Calculated properties

1. InGaAs2, recoiling Ga atom, CuAu-ordered zinc blende structure, bonded to 4 As, 144-atom cell at 0 K, kicked along [-0.41 -1 -0.02], 41° from pointing at a bonded neighbour, on a line that passes 1.3 Å from the As atom 4.7 Å ahead, one trajectory after a recoil of 24.8 eV: r2SCAN molecular dynamics d<sub>min</sub>(Ga–In) reached in the cell 2.31 angstrom, shortest In-In interatomic distance in the supercell during the trajectory 2.88 angstrom